{"formula": "PtSe2F", "sg": "P-1", "xc": "r2SCAN+rVV10", "rms vibrational amplitude of F in the a direction at 298 K [Å]": 0.144, "u_rms(F) along b at 298 K [Å]": 0.165, "F c-axis RMS displacement at 298 K [Å]": 0.108}
{"formula": "AlAsIn₂Se₃", "sg": "Cm", "xc": "r2SCAN+rVV10", "rms vibrational amplitude of As in the a direction at 298 K [Å]": 0.106, "u_rms(As) along b at 298 K [Å]": 0.101, "As c-axis RMS displacement at 298 K [Å]": 0.103, "rms vibrational amplitude of Se in the a direction at 298 K [Å]": 0.116, "u_rms(Se) along b at 298 K [Å]": 0.134, "Se c-axis RMS displacement at 298 K [Å]": 0.115}
{"formula": "AlFO₄Se", "sg": "C2/c", "xc": "r2SCAN meta-GGA", "rms vibrational amplitude of Al in the a direction at 298 K [Å]": 0.075, "u_rms(Al) along b at 298 K [Å]": 0.074, "Al c-axis RMS displacement at 298 K [Å]": 0.064, "rms vibrational amplitude of Se in the a direction at 298 K [Å]": 0.065, "u_rms(Se) along b at 298 K [Å]": 0.064, "Se c-axis RMS displacement at 298 K [Å]": 0.070}
{"formula": "Ba₄Nb₂O₁₂Te", "sg": "R3m", "xc": "r2SCAN meta-GGA", "O c-axis RMS displacement at 298 K [Å]": 0.088, "u_rms of O perpendicular to c at 298 K [Å]": 0.093}
{"formula": "AsP₃", "sg": "Pm", "xc": "r2SCAN+rVV10", "rms vibrational amplitude of As in the a direction at 298 K [Å]": 0.090, "u_rms(As) along b at 298 K [Å]": 0.075, "As c-axis RMS displacement at 298 K [Å]": 0.094, "rms vibrational amplitude of P in the a direction at 298 K [Å]": 0.093, "u_rms(P) along b at 298 K [Å]": 0.079, "P c-axis RMS displacement at 298 K [Å]": 0.107}
{"formula": "vanadium oxytrifluoride", "sg": "Pc", "xc": "r2SCAN+rVV10", "rms vibrational amplitude of F in the a direction at 298 K [Å]": 0.129, "u_rms(F) along b at 298 K [Å]": 0.138, "F c-axis RMS displacement at 298 K [Å]": 0.136}
{"formula": "AgCuZnGeTe4", "sg": "I-4", "xc": "r2SCAN+rVV10", "Ag c-axis RMS displacement at 298 K [Å]": 0.166, "u_rms of Ag perpendicular to c at 298 K [Å]": 0.152, "Cu c-axis RMS displacement at 298 K [Å]": 0.130, "u_rms of Cu perpendicular to c at 298 K [Å]": 0.138, "Zn c-axis RMS displacement at 298 K [Å]": 0.135, "u_rms of Zn perpendicular to c at 298 K [Å]": 0.131}
{"formula": "F₁₁Mn₆O", "sg": "C2", "xc": "r2SCAN+U", "rms vibrational amplitude of F in the a direction at 298 K [Å]": 0.116, "u_rms(F) along b at 298 K [Å]": 0.126, "F c-axis RMS displacement at 298 K [Å]": 0.123}
{"formula": "Bi₂GeNiO₆", "sg": "R3", "xc": "r2SCAN+U", "O c-axis RMS displacement at 298 K [Å]": 0.082, "u_rms of O perpendicular to c at 298 K [Å]": 0.084}
{"formula": "cadmium sulfide", "sg": "P6₃mc", "xc": "r2SCAN+rVV10", "Cd c-axis RMS displacement at 298 K [Å]": 0.144, "S c-axis RMS displacement at 298 K [Å]": 0.128, "u_rms of S perpendicular to c at 298 K [Å]": 0.124}
{"formula": "Cu₂GeS₄Sr", "sg": "C2", "xc": "r2SCAN meta-GGA", "rms vibrational amplitude of Sr in the a direction at 298 K [Å]": 0.111, "u_rms(Sr) along b at 298 K [Å]": 0.127, "Sr c-axis RMS displacement at 298 K [Å]": 0.119, "rms vibrational amplitude of Cu in the a direction at 298 K [Å]": 0.167, "u_rms(Cu) along b at 298 K [Å]": 0.119, "Cu c-axis RMS displacement at 298 K [Å]": 0.142}
{"formula": "AsGeP", "sg": "C2", "xc": "r2SCAN+rVV10", "rms vibrational amplitude of Ge in the a direction at 298 K [Å]": 0.122, "u_rms(Ge) along b at 298 K [Å]": 0.085, "Ge c-axis RMS displacement at 298 K [Å]": 0.084, "rms vibrational amplitude of As in the a direction at 298 K [Å]": 0.110, "u_rms(As) along b at 298 K [Å]": 0.099, "As c-axis RMS displacement at 298 K [Å]": 0.098}
{"formula": "IrLaP", "sg": "I4₁md", "xc": "r2SCAN meta-GGA", "La c-axis RMS displacement at 298 K [Å]": 0.084, "u_rms of La perpendicular to c at 298 K [Å]": 0.082, "Ir c-axis RMS displacement at 298 K [Å]": 0.083, "u_rms of Ir perpendicular to c at 298 K [Å]": 0.082, "P c-axis RMS displacement at 298 K [Å]": 0.075, "u_rms of P perpendicular to c at 298 K [Å]": 0.089}
{"formula": "Cu₂In₂SSe₃", "sg": "C2", "xc": "r2SCAN meta-GGA", "rms vibrational amplitude of Se in the a direction at 298 K [Å]": 0.106, "u_rms(Se) along b at 298 K [Å]": 0.104, "Se c-axis RMS displacement at 298 K [Å]": 0.103, "rms vibrational amplitude of S in the a direction at 298 K [Å]": 0.104, "u_rms(S) along b at 298 K [Å]": 0.103, "S c-axis RMS displacement at 298 K [Å]": 0.105}
{"formula": "AsGe₂Hg₂P₃", "sg": "C2", "xc": "r2SCAN meta-GGA", "rms vibrational amplitude of Hg in the a direction at 298 K [Å]": 0.142, "u_rms(Hg) along b at 298 K [Å]": 0.138, "Hg c-axis RMS displacement at 298 K [Å]": 0.133, "rms vibrational amplitude of Ge in the a direction at 298 K [Å]": 0.088, "u_rms(Ge) along b at 298 K [Å]": 0.090, "Ge c-axis RMS displacement at 298 K [Å]": 0.089}
{"formula": "FO₄PZr", "sg": "C2/c", "xc": "r2SCAN meta-GGA", "rms vibrational amplitude of O in the a direction at 298 K [Å]": 0.105, "u_rms(O) along b at 298 K [Å]": 0.102, "O c-axis RMS displacement at 298 K [Å]": 0.106, "rms vibrational amplitude of F in the a direction at 298 K [Å]": 0.125, "u_rms(F) along b at 298 K [Å]": 0.115, "F c-axis RMS displacement at 298 K [Å]": 0.124}